{"compound": "Y3Ga5O12 garnet", "observed": "shear modulus = 92 GPa (garnet, single crystal, average from measured elastic constants, Brillouin scattering), Young's modulus = 235 GPa (garnet, single crystal, average from measured elastic constants, Brillouin scattering), Poisson's ratio = 0.28 (garnet, single crystal, average from measured elastic constants, Brillouin scattering), C11 = 287 GPa (single crystal), C12 = 117.3 GPa (garnet, single crystal, 300 K)", "method": "revTPSS", "orientation-averaged shear modulus G [GPa]": 81.7, "isotropic Young's modulus [GPa]": 210, "isotropic Poisson's ratio": 0.288, "elastic stiffness c11 [GPa]": 267, "elastic stiffness c12 [GPa]": 114, "elastic stiffness c13 [GPa]": 114}